Relaxed structures from a DFT study of interstitial C near the interface of SiO2 on the polar faces of 4H-SiC (model 3)

They can include metastable forms and reference structures, such as a clean host or a free molecule. Learned potentials proposed many of the starting structures, and made any amorphous part.

A periodic cell (C92H8O62Si119, net moment 2 μB), relaxed in r2SCAN:
281
Lattice="11.0972 0 0 -0.4268 11.089 0 -0.2774 0.1456 26.3739" pbc="T T T"
C 4.131 4.498 0.59
C 3.286 7.485 0.591
C 0.044 0.056 0.726
C 8.039 0.791 0.655
C 5.037 1.528 0.681
C 1.966 2.187 0.732
C 10.138 3.015 0.709
C 7.142 3.766 0.662
C 1.164 5.223 0.728
C 6.321 6.712 0.742
C 5.516 9.647 0.663
C 9.308 5.97 0.771
C 0.343 8.175 0.773
C 8.517 8.985 0.8
C 2.421 10.412 0.82
Si 3.724 2.754 1.217
Si 9.779 1.266 1.256
Si 6.745 2.029 1.294
Si 0.735 3.5 1.317
Si 8.858 4.245 1.302
Si 5.858 4.984 1.287
Si 2.875 5.739 1.255
Si -0.095 6.459 1.349
Si 8.04 7.206 1.323
Si 5.024 7.944 1.291
Si 4.196 10.887 1.264
Si 2.037 8.661 1.36
Si 10.238 9.449 1.386
Si 7.183 10.187 1.352
Si 1.632 0.546 1.599
C 3.732 2.762 3.147
C 9.74 1.279 3.183
C 6.738 2.023 3.183
C 0.758 3.5 3.212
C 8.867 4.238 3.197
C 5.87 4.982 3.177
C 2.895 5.731 3.164
C -0.086 6.461 3.233
C 8.029 7.219 3.209
C 5.022 7.944 3.185
C 2.049 8.67 3.246
C 7.176 10.166 3.224
C 4.178 10.89 3.18
C 10.187 9.428 3.264
C 1.623 0.546 3.389
Si 6.311 0.3 3.832
Si 8.45 2.511 3.821
Si 5.447 3.257 3.801
Si 2.469 4.002 3.812
Si 10.578 4.738 3.844
Si 7.59 5.477 3.817
Si 4.595 6.217 3.815
Si 6.738 8.435 3.83
Si 3.754 9.172 3.845
Si 3.353 1.049 3.867
Si 0.322 1.795 3.891
Si 1.621 6.946 3.855
Si 9.739 7.699 3.861
Si 0.777 9.891 3.928
Si 8.891 10.656 3.857
C 6.312 0.295 5.727
C 8.449 2.514 5.722
C 5.455 3.257 5.701
C 2.476 4.001 5.717
C 10.589 4.741 5.74
C 7.596 5.478 5.713
C 4.602 6.219 5.712
C 1.625 6.954 5.749
C 6.74 8.431 5.722
C 3.753 9.178 5.74
C 3.34 1.045 5.754
C 0.335 1.79 5.774
C 9.736 7.698 5.753
C 0.772 9.907 5.801
C 8.884 10.651 5.751
Si 6.734 2.023 6.337
Si 8.881 4.245 6.344
Si 5.885 4.986 6.326
Si 5.033 7.942 6.348
Si 1.625 0.556 6.398
Si 9.727 1.288 6.375
Si 3.754 2.771 6.352
Si 0.774 3.515 6.375
Si 2.902 5.723 6.36
Si -0.08 6.467 6.377
Si 8.025 7.202 6.351
Si 2.051 8.676 6.392
Si 10.158 9.418 6.401
Si 7.171 10.152 6.356
Si 4.182 10.897 6.374
C 6.73 2.02 8.221
C 3.746 2.767 8.232
C 8.895 4.249 8.226
C 5.89 4.986 8.207
C 8.033 7.205 8.236
C 5.034 7.944 8.23
C 7.173 10.146 8.242
C 1.621 0.558 8.299
C 9.733 1.285 8.252
C 0.781 3.514 8.267
C 2.902 5.727 8.254
C -0.073 6.477 8.27
C 2.044 8.684 8.277
C 10.161 9.421 8.294
C 4.171 10.897 8.26
Si 7.181 3.751 8.819
Si 4.185 4.478 8.848
Si 6.325 6.716 8.842
Si -0.093 0.06 8.927
Si 8.021 0.788 8.85
Si 5.012 1.541 8.876
Si 2.058 2.287 8.924
Si 10.17 3.008 8.876
Si 1.192 5.237 8.906
Si 9.317 5.98 8.875
Si 3.329 7.461 8.878
Si 0.346 8.196 8.941
Si 8.457 8.919 8.907
Si 5.46 9.669 8.87
Si 2.468 10.4 8.925
C 8.011 0.782 10.719
C 7.195 3.749 10.68
C 4.192 4.471 10.723
C 6.331 6.721 10.718
C -0.103 0.067 10.838
C 4.993 1.544 10.772
C 2.061 2.289 10.845
C 10.18 3 10.76
C 1.194 5.242 10.817
C 9.335 5.985 10.763
C 3.33 7.471 10.764
C 8.463 8.911 10.82
C 5.456 9.674 10.755
C 2.458 10.394 10.834
C 0.349 8.208 10.868
Si 6.729 2.028 11.283
Si 8.908 4.248 11.313
Si 5.912 4.979 11.266
Si 2.937 5.725 11.314
Si 9.675 1.298 11.412
Si 8.032 7.163 11.417
Si 5.047 7.944 11.354
Si 7.167 10.155 11.372
Si 4.172 10.897 11.407
Si 1.614 0.557 11.456
Si 3.761 2.8 11.504
Si 0.771 3.514 11.458
Si -0.071 6.485 11.482
Si 2.06 8.667 11.516
Si 10.155 9.439 11.508
C 6.708 2.009 13.097
C 8.941 4.249 13.14
C 5.95 4.962 13.075
C 3.2 5.771 13.104
C 5.081 7.95 13.229
C 7.151 10.145 13.243
C 1.599 0.58 13.345
C 9.594 1.298 13.321
C 8.008 7.123 13.337
C 4.179 10.884 13.304
C 0.701 3.478 13.358
C -0.121 6.502 13.397
C 3.771 2.805 13.549
C 2.073 8.668 13.496
C 10.142 9.464 13.467
Si 6.32 0.346 13.775
Si 4.839 6.203 13.777
Si 6.768 8.407 13.822
Si 0.196 1.756 13.864
Si 8.287 2.656 13.853
Si 5.656 3.32 13.913
Si 10.53 4.755 13.922
Si 7.583 5.262 13.874
Si 3.348 1.014 13.981
Si 9.661 7.697 14.005
Si 3.856 9.148 13.985
Si 8.776 10.678 13.989
Si 0.788 9.98 14.07
Si 2.28 3.754 14.345
C 2.442 5.563 14.271
Si 1.425 7.074 14.324
C 7.187 3.744 15.114
O 6.438 0.564 15.394
O 5.014 5.993 15.393
O 6.74 8.325 15.447
O -0.068 1.721 15.471
H 9.61 7.667 15.484
O 3.339 0.795 15.611
O 10.291 4.832 15.562
O 4.232 9.105 15.616
O 8.453 10.701 15.624
O 0.942 10.192 15.713
O 1.933 3.3 15.9
O 1.249 7.458 15.926
H 7.202 3.732 16.199
Si 5.586 8.761 16.495
Si 7.113 11.123 16.454
Si 1.888 11.152 16.635
Si 0.783 2.408 16.651
Si 4.731 6.096 16.976
Si 10.524 4.799 17.163
O 3.162 6.056 17.201
Si 1.738 6.762 17.311
O 6.308 9.974 17.292
O 1.463 1.195 17.452
O 7.913 1.218 17.469
O 5.307 7.524 17.497
O -0.244 3.259 17.566
O 0.73 5.58 17.651
O 5.378 4.852 17.76
O 2.681 10.427 17.829
O 9.345 5.537 18.002
O 1.793 7.717 18.608
Si 7.57 1.693 18.954
O 6.969 3.194 18.956
Si 5.642 4.098 19.163
Si 2.541 10.49 19.445
Si 9.583 6.248 19.462
O 10.447 7.637 19.491
O 4.406 3.146 19.595
O 6.513 0.69 19.685
O 8.953 1.673 19.797
Si 0.843 8.192 19.834
O 3.804 9.595 19.94
O 1.118 9.8 19.885
O 8.115 6.625 19.997
O 3.029 0.911 20.052
O 5.897 5.206 20.311
O 10.37 5.127 20.351
O 5.838 7.849 20.546
Si 3.806 2.16 20.745
Si 6.716 6.516 20.787
Si 4.74 8.92 21.068
Si 6.251 0.594 21.296
O 1.245 7.634 21.306
Si 9.015 1.702 21.405
O 4.993 1.536 21.657
O 2.892 3.044 21.739
Si 10.332 4.483 21.834
O 5.555 10.154 21.756
O 9.375 3.187 21.891
O 10.103 0.662 21.984
O 7.572 1.224 21.992
O 2.758 5.701 22.1
O 3.758 8.132 22.072
O 7.072 6.325 22.361
Si 2.422 7.27 22.355
O 0.673 4.128 22.452
Si 2.277 4.245 22.623
O 9.641 5.589 22.765
O 8.745 9.636 23.241
Si 8.241 5.989 23.417
Si 9.501 11.06 23.428
O 1.994 7.58 23.92
O -0.122 11.031 24.091
O 2.713 4.181 24.2
O 8.638 7.277 24.287
Si 8.052 8.747 24.404
O 9.03 0.83 24.452
O 7.79 4.898 24.492
O 6.445 8.628 24.499
O 7.14 2.428 24.65
O 5.289 4.139 24.593
O 4.086 6.407 24.749
O 3.956 9.112 24.686
O 5.955 11.109 24.656
Si 3.924 4.823 25.095
Si 3.177 7.729 25.07
Si 7.594 0.992 25.177
Si 6.765 3.876 25.185
Si 5.383 9.679 25.182
Si 0.829 0.396 25.543
O 1.371 1.97 25.685
O 8.544 9.437 25.773
O 1.751 10.55 25.769
H 4.768 1.657 25.956
H 9.895 3.184 25.984
H 0.836 5.364 26.002
H 6.06 6.859 26.021
H 0.068 8.332 26.048
H 9.067 6.13 26.056

A periodic cell (C92H8O62Si119, charge -1, net moment 1 μB), relaxed in r2SCAN:
281
Lattice="11.0972 0 0 -0.4268 11.089 0 -0.2774 0.1456 26.3739" pbc="T T T"
C 4.13 4.497 0.595
C 3.284 7.485 0.586
C 0.043 0.055 0.727
C 8.037 0.79 0.655
C 5.035 1.526 0.681
C 1.964 2.186 0.731
C 10.134 3.014 0.709
C 7.139 3.764 0.665
C 1.161 5.224 0.726
C 6.319 6.71 0.742
C 5.516 9.646 0.662
C 9.304 5.967 0.777
C 0.339 8.175 0.772
C 8.515 8.989 0.805
C 2.421 10.412 0.82
Si 3.721 2.752 1.221
Si 9.776 1.266 1.26
Si 6.742 2.027 1.298
Si 0.731 3.5 1.318
Si 8.854 4.243 1.308
Si 5.856 4.983 1.293
Si 2.871 5.739 1.256
Si 8.036 7.207 1.325
Si 5.022 7.943 1.292
Si 4.195 10.886 1.267
Si -0.099 6.458 1.352
Si 2.034 8.661 1.36
Si 10.235 9.449 1.391
Si 7.179 10.188 1.359
Si 1.63 0.546 1.6
C 3.727 2.76 3.146
C 9.734 1.278 3.182
C 6.732 2.022 3.183
C 0.751 3.499 3.208
C 8.86 4.237 3.197
C 5.866 4.982 3.177
C 2.889 5.731 3.161
C -0.093 6.462 3.232
C 8.022 7.22 3.207
C 5.016 7.944 3.182
C 2.043 8.669 3.243
C 7.17 10.167 3.227
C 4.174 10.889 3.179
C 10.181 9.429 3.264
C 1.618 0.545 3.387
Si 6.304 0.3 3.84
Si 8.444 2.511 3.827
Si 5.442 3.256 3.806
Si 2.463 4.001 3.812
Si 10.57 4.737 3.846
Si 7.585 5.478 3.821
Si 4.59 6.217 3.817
Si 6.731 8.435 3.836
Si 3.748 9.171 3.848
Si 3.347 1.046 3.87
Si 0.315 1.793 3.892
Si 1.614 6.947 3.856
Si 9.73 7.7 3.864
Si 0.77 9.89 3.931
Si 8.884 10.656 3.863
C 6.304 0.296 5.731
C 8.441 2.514 5.724
C 5.447 3.256 5.7
C 2.467 3.999 5.709
C 10.578 4.74 5.736
C 7.59 5.479 5.711
C 4.594 6.219 5.706
C 1.614 6.955 5.741
C 9.721 7.701 5.749
C 6.73 8.431 5.723
C 3.744 9.175 5.739
C 3.332 1.04 5.751
C 0.324 1.785 5.766
C 0.761 9.907 5.799
C 8.872 10.651 5.753
Si 6.726 2.025 6.348
Si 5.879 4.987 6.327
Si 1.615 0.555 6.403
Si 9.718 1.288 6.381
Si 3.744 2.767 6.351
Si 0.762 3.51 6.37
Si 8.871 4.246 6.353
Si 2.892 5.723 6.356
Si -0.096 6.471 6.371
Si 8.013 7.202 6.362
Si 5.024 7.939 6.354
Si 2.041 8.676 6.393
Si 10.146 9.418 6.407
Si 7.16 10.15 6.367
Si 4.174 10.894 6.381
C 6.722 2.023 8.226
C 3.735 2.759 8.218
C 0.764 3.505 8.247
C 8.879 4.251 8.233
C 5.883 4.989 8.197
C 2.888 5.726 8.235
C -0.096 6.485 8.248
C 8.016 7.204 8.244
C 5.024 7.939 8.23
C 7.159 10.143 8.25
C 1.61 0.559 8.296
C 9.721 1.284 8.254
C 2.031 8.686 8.27
C 10.148 9.422 8.295
C 4.164 10.891 8.261
Si 7.163 3.759 8.839
Si 4.18 4.471 8.829
Si 10.994 0.061 8.934
Si 8.01 0.786 8.86
Si 5.002 1.538 8.881
Si 2.047 2.292 8.928
Si 10.156 3.009 8.884
Si 1.161 5.236 8.867
Si 9.304 5.983 8.886
Si 6.308 6.711 8.863
Si 3.316 7.464 8.875
Si 0.334 8.196 8.941
Si 8.445 8.917 8.92
Si 5.446 9.658 8.888
Si 2.458 10.402 8.927
C 8.001 0.776 10.724
C 7.165 3.765 10.704
C 4.186 4.463 10.674
C 1.146 5.244 10.727
C 6.311 6.713 10.744
C 3.309 7.474 10.747
C -0.112 0.068 10.84
C 4.984 1.54 10.764
C 2.048 2.301 10.844
C 10.162 3.003 10.763
C 9.323 5.991 10.774
C 8.452 8.907 10.829
C 5.44 9.649 10.773
C 2.448 10.401 10.826
C 0.338 8.211 10.865
Si 2.897 5.707 11.228
Si 6.716 2.028 11.282
Si 8.887 4.253 11.327
Si 5.854 4.986 11.318
Si 9.667 1.302 11.421
Si 8.015 7.158 11.442
Si 5.011 7.908 11.399
Si 7.151 10.146 11.382
Si 4.165 10.894 11.407
Si 1.608 0.568 11.46
Si 3.754 2.814 11.512
Si 0.763 3.543 11.457
Si -0.063 6.478 11.477
Si 2.052 8.673 11.509
Si 10.147 9.438 11.515
C 2.853 5.328 12.903
C 6.715 2.002 13.087
C 5.807 4.98 13.143
C 8.902 4.268 13.153
C 1.598 0.59 13.343
C 9.601 1.301 13.329
C 5.003 7.871 13.284
C 7.131 10.121 13.251
C 4.18 10.875 13.296
C 0.694 3.52 13.356
C -0.05 6.491 13.41
C 8.001 7.111 13.368
C 3.805 2.758 13.526
C 2.076 8.7 13.473
C 10.138 9.459 13.473
Si 6.314 0.343 13.766
Si 6.726 8.372 13.846
Si 0.215 1.794 13.869
Si 8.282 2.655 13.856
Si 5.635 3.285 13.91
Si 10.523 4.764 13.923
Si 7.507 5.257 13.894
Si 3.354 1.014 13.973
Si 4.66 6.155 14.036
Si 9.694 7.678 14.015
Si 3.847 9.153 13.992
Si 8.769 10.674 13.989
Si 0.786 9.989 14.067
Si 2.393 3.921 14.168
C 2.863 5.743 14.317
Si 1.573 7.065 14.293
C 7.166 3.711 15.115
O 6.433 0.58 15.384
O -0.028 1.745 15.476
H 9.647 7.658 15.495
O 6.735 8.395 15.476
O 3.379 0.775 15.598
O 10.276 4.855 15.565
O 5.338 6.042 15.558
O 4.219 9.128 15.635
O 8.453 10.728 15.628
O 0.951 10.206 15.715
O 1.986 3.373 15.775
O 1.331 7.457 15.897
H 7.177 3.718 16.2
Si 7.111 11.161 16.445
Si 5.576 8.819 16.522
Si 0.892 2.483 16.578
Si 1.91 11.173 16.621
Si 10.58 4.816 17.148
Si 4.833 6.163 17.078
O 3.248 6.081 17.191
Si 1.813 6.774 17.281
O 6.298 10.04 17.312
O 1.551 1.27 17.415
O 7.903 1.264 17.462
O -0.139 3.292 17.544
O 0.775 5.621 17.635
O 5.308 7.633 17.592
O 2.682 10.436 17.831
O 5.447 4.955 17.941
O 9.396 5.52 18.019
O 1.84 7.725 18.594
Si 7.584 1.694 18.962
O 7.002 3.199 19.037
Si 5.689 4.111 19.28
Si 2.557 10.489 19.441
Si 9.617 6.241 19.466
O 10.479 7.632 19.49
O 6.526 0.688 19.692
O 4.44 3.155 19.665
O 8.975 1.641 19.796
Si 0.881 8.182 19.814
O 3.823 9.597 19.944
O 1.142 9.792 19.895
O 8.143 6.609 20.003
O 3.049 0.905 20.067
O 10.397 5.14 20.386
O 5.965 5.161 20.482
O 5.858 7.828 20.537
Si 3.826 2.141 20.779
Si 6.763 6.523 20.828
Si 4.764 8.904 21.055
Si 6.272 0.574 21.3
O 1.28 7.614 21.289
Si 9.032 1.69 21.401
O 5.008 1.499 21.687
O 2.909 3.01 21.785
O 5.589 10.128 21.752
O 9.383 3.18 21.885
Si 10.346 4.472 21.852
O 10.122 0.658 21.99
O 7.592 1.207 21.996
O 2.772 5.677 22.108
O 3.787 8.106 22.063
Si 2.447 7.252 22.344
O 7.143 6.431 22.403
O 0.685 4.101 22.466
Si 2.287 4.225 22.641
O 9.669 5.561 22.816
O 8.752 9.632 23.245
Si 9.509 11.056 23.431
Si 8.28 6.011 23.457
O 2.013 7.573 23.907
O -0.117 11.022 24.096
O 2.709 4.179 24.221
O 8.696 7.288 24.338
Si 8.07 8.747 24.418
O 9.038 0.83 24.452
O 7.771 4.921 24.505
O 6.463 8.618 24.51
O 7.157 2.433 24.65
O 5.285 4.122 24.597
O 3.972 9.103 24.68
O 5.967 11.104 24.652
O 4.096 6.4 24.752
Si 3.926 4.818 25.106
Si 3.186 7.724 25.066
Si 7.601 0.992 25.179
Si 6.764 3.875 25.191
Si 5.396 9.673 25.183
Si 0.829 0.393 25.547
O 1.369 1.968 25.683
O 8.54 9.463 25.78
O 1.753 10.55 25.768
H 4.766 1.655 25.956
H 9.889 3.182 25.984
H 0.831 5.365 26.001
H 6.057 6.854 26.021
H 0.062 8.332 26.048
H 9.066 6.125 26.064

A periodic cell (C92H8O62Si119, charge -2), relaxed in r2SCAN:
281
Lattice="11.0972 0 0 -0.4268 11.089 0 -0.2774 0.1456 26.3739" pbc="T T T"
C 4.121 4.49 0.59
C 3.273 7.479 0.584
C 0.035 0.047 0.736
C 8.03 0.783 0.663
C 5.028 1.52 0.687
C 1.957 2.178 0.74
C 10.128 3.006 0.717
C 7.133 3.758 0.671
C 1.153 5.215 0.732
C 6.312 6.704 0.747
C 5.509 9.639 0.668
C 9.298 5.961 0.78
C 0.332 8.167 0.78
C 8.509 8.978 0.81
C 2.413 10.404 0.828
Si 3.714 2.746 1.228
Si 9.771 1.258 1.272
Si 6.736 2.021 1.307
Si 0.725 3.492 1.33
Si 8.849 4.237 1.316
Si 5.848 4.976 1.299
Si 2.864 5.732 1.261
Si 8.03 7.198 1.337
Si 5.013 7.935 1.298
Si 4.187 10.879 1.277
Si -0.105 6.45 1.362
Si 2.027 8.653 1.371
Si 10.229 9.44 1.402
Si 7.174 10.178 1.366
Si 1.624 0.538 1.611
C 9.731 1.269 3.19
C 6.728 2.014 3.189
C 3.722 2.754 3.151
C 0.747 3.491 3.217
C 8.857 4.229 3.203
C 5.859 4.974 3.182
C 2.885 5.723 3.166
C -0.096 6.453 3.239
C 8.019 7.21 3.216
C 5.011 7.934 3.187
C 2.039 8.66 3.25
C 7.167 10.157 3.231
C 4.169 10.881 3.185
C 10.177 9.419 3.273
C 1.614 0.536 3.397
Si 6.301 0.29 3.847
Si 8.441 2.502 3.836
Si 5.437 3.248 3.816
Si 2.459 3.993 3.826
Si 7.58 5.468 3.833
Si 4.584 6.208 3.829
Si 6.726 8.425 3.846
Si 3.344 1.04 3.882
Si 0.313 1.786 3.907
Si 10.567 4.729 3.859
Si 1.611 6.937 3.87
Si 9.729 7.689 3.878
Si 3.743 9.162 3.858
Si 0.768 9.88 3.945
Si 8.881 10.646 3.875
C 6.301 0.284 5.731
C 8.441 2.503 5.724
C 5.444 3.247 5.705
C 2.465 3.992 5.721
C 10.578 4.732 5.744
C 7.585 5.467 5.719
C 4.589 6.209 5.716
C 6.726 8.42 5.729
C 3.741 9.165 5.743
C 3.33 1.035 5.759
C 0.324 1.779 5.778
C 1.614 6.944 5.753
C 9.726 7.688 5.761
C 0.763 9.895 5.81
C 8.872 10.641 5.76
Si 6.726 2.013 6.349
Si 5.873 4.977 6.345
Si 1.615 0.545 6.418
Si 9.718 1.279 6.395
Si 3.742 2.762 6.371
Si 0.762 3.505 6.392
Si 8.871 4.234 6.362
Si 2.889 5.713 6.38
Si -0.09 6.456 6.398
Si 8.014 7.193 6.37
Si 5.018 7.93 6.371
Si 2.043 8.664 6.416
Si 10.147 9.407 6.423
Si 7.158 10.14 6.377
Si 4.171 10.884 6.389
C 6.725 2.008 8.215
C 3.734 2.756 8.237
C 8.883 4.237 8.231
C 5.876 4.979 8.212
C 8.021 7.196 8.239
C 5.016 7.931 8.243
C 1.61 0.546 8.301
C 9.723 1.275 8.261
C 0.767 3.503 8.267
C 2.886 5.715 8.255
C -0.083 6.463 8.277
C 2.037 8.669 8.29
C 10.15 9.41 8.302
C 7.159 10.132 8.253
C 4.161 10.88 8.258
Si 7.166 3.74 8.832
Si 10.994 0.049 8.949
Si 8.012 0.776 8.87
Si 5.009 1.523 8.876
Si 2.038 2.278 8.944
Si 10.162 2.998 8.905
Si 4.167 4.475 8.871
Si 1.184 5.22 8.936
Si 9.303 5.97 8.891
Si 6.313 6.71 8.864
Si 3.314 7.437 8.922
Si 8.446 8.908 8.931
Si 5.444 9.653 8.9
Si 2.458 10.391 8.945
Si 0.337 8.184 8.963
C 8.006 0.765 10.727
C 5.003 1.518 10.741
C 7.177 3.738 10.677
C 4.175 4.472 10.726
C 6.324 6.722 10.723
C 2.045 2.286 10.841
C 10.173 2.991 10.782
C 1.187 5.223 10.824
C 9.318 5.974 10.761
C 3.312 7.438 10.8
C 8.454 8.901 10.832
C 5.437 9.654 10.776
C 2.446 10.39 10.835
C -0.54 11.146 10.845
C 0.34 8.194 10.869
Si 6.724 2.016 11.3
Si 8.886 4.237 11.324
Si 5.897 4.983 11.279
Si 9.667 1.289 11.441
Si 2.92 5.697 11.427
Si 8.023 7.152 11.448
Si 5.026 7.917 11.409
Si 7.15 10.139 11.399
Si 4.157 10.897 11.428
Si 1.603 0.558 11.475
Si 3.779 2.775 11.456
Si 0.77 3.514 11.531
Si -0.083 6.462 11.486
Si 2.056 8.655 11.545
Si 10.153 9.426 11.525
C 6.722 2.002 13.1
C 8.886 4.248 13.133
C 5.941 5.002 13.062
C 9.59 1.288 13.341
C 3.034 5.63 13.251
C 5.047 7.894 13.264
C 7.129 10.121 13.265
C 4.148 10.921 13.32
C 1.578 0.58 13.355
C 3.875 2.839 13.351
C 0.642 3.497 13.434
C -0.106 6.458 13.368
C 8.027 7.123 13.37
C 2.079 8.619 13.461
C 10.151 9.453 13.472
Si 6.301 0.355 13.777
Si 4.681 6.069 13.843
Si 3.306 1.126 13.946
Si 0.191 1.77 13.905
Si 8.263 2.657 13.859
Si 5.611 3.36 13.87
Si 10.465 4.757 13.93
Si 7.549 5.27 13.874
Si 6.732 8.365 13.85
C 3.47 4.208 14.047
Si 9.724 7.676 14.005
Si 3.829 9.135 13.971
Si 8.769 10.659 13.991
Si 0.83 9.925 14.057
Si 1.632 6.669 14.19
Si 1.847 4.289 14.774
C 7.141 3.753 15.105
O 6.426 0.563 15.403
O -0.129 1.683 15.513
O 4.967 6.167 15.468
H 9.709 7.654 15.491
O 6.721 8.317 15.486
O 3.23 0.982 15.6
O 10.075 4.809 15.568
O 4.219 9.162 15.611
O 8.443 10.67 15.634
O 0.994 10.167 15.71
O 1.698 7.328 15.779
O 1.694 3.389 16.175
H 7.137 3.74 16.19
Si 7.096 11.097 16.443
Si 5.537 8.761 16.499
Si 2.279 0.135 16.606
Si 0.599 2.377 16.765
Si 4.725 6.103 17.038
Si 10.408 4.808 17.142
Si 1.815 6.657 17.237
O 6.283 9.971 17.306
O 3.192 5.841 17.422
O 1.328 1.14 17.509
O 7.916 1.197 17.461
O 10.63 3.259 17.634
O 0.618 5.643 17.555
O 5.2 7.578 17.565
O 5.532 4.912 17.784
O 2.74 10.546 17.783
O 9.278 5.582 18.036
O 1.805 7.703 18.495
Si 7.602 1.679 18.938
O 7.04 3.192 19.003
Si 5.726 4.124 19.166
Si 2.588 10.533 19.384
Si 9.602 6.303 19.457
O 10.477 7.681 19.463
O 4.471 3.182 19.595
O 6.527 0.702 19.687
Si 0.902 8.196 19.736
O 8.986 1.609 19.787
O 1.182 9.805 19.815
O 3.844 9.629 19.902
O 3.071 0.938 20.049
O 8.168 6.702 20.077
O 5.973 5.211 20.345
O 10.4 5.188 20.355
O 5.861 7.868 20.56
Si 3.85 2.193 20.724
Si 6.749 6.546 20.811
Si 4.76 8.952 21.041
O 1.302 7.64 21.226
Si 6.271 0.62 21.292
Si 9.043 1.694 21.387
O 5.022 1.572 21.663
O 2.919 3.071 21.715
O 9.421 3.186 21.839
Si 10.352 4.502 21.811
O 5.565 10.18 21.756
O 10.118 0.659 22.002
O 7.597 1.24 21.992
O 2.796 5.722 22.092
O 3.775 8.171 22.053
Si 2.446 7.295 22.311
O 0.697 4.159 22.433
O 7.073 6.355 22.398
Si 2.302 4.267 22.601
O 9.638 5.563 22.781
O 8.735 9.633 23.251
Si 8.246 5.986 23.433
Si 9.495 11.055 23.439
O 2.005 7.594 23.882
O -0.131 11.015 24.107
O 2.72 4.185 24.184
O 8.656 7.274 24.304
Si 8.052 8.738 24.416
O 9.026 0.828 24.462
O 7.787 4.895 24.506
O 6.445 8.616 24.511
O 5.289 4.14 24.598
O 7.134 2.422 24.659
O 4.078 6.406 24.75
O 3.957 9.109 24.686
O 5.958 11.099 24.661
Si 3.92 4.821 25.098
Si 3.167 7.729 25.059
Si 7.59 0.987 25.19
Si 6.761 3.871 25.198
Si 5.383 9.671 25.191
Si 0.819 0.386 25.558
O 1.36 1.96 25.69
O 8.537 9.435 25.782
O 1.744 10.542 25.775
H 4.759 1.648 25.963
H 9.884 3.174 25.993
H 0.822 5.355 26.007
H 6.053 6.849 26.026
H 9.058 6.12 26.066
H 0.055 8.325 26.056
